DFT results

HfZrTiN3 (space group P3m1, trigonal) by LAK -> density of states within about 0.2 eV of the Fermi energy 0.344 states/eV per atom